{"formula": "short-circuited Ru/wz-Al0.67Sc0.33N/Ru heterostructure with all layers (0001)-oriented", "case": "8 cation planes thick, ordered alloy with zigzag chains of the rarer cation, hcp Ru strained to fit the film, abrupt single-domain model, with 1/3 N added for each outermost cation at its top interface, polarized toward the top interface", "xc": "PBEsol with a finer k-mesh on r²SCAN+rVV10 geometries", "remark": "not checked against measurements; includes any change in the interface's reconstruction", "ΔE vs. the stoichiometric interface (ref. N2, 0 K, uncorrected) [eV per N added]": -1.14}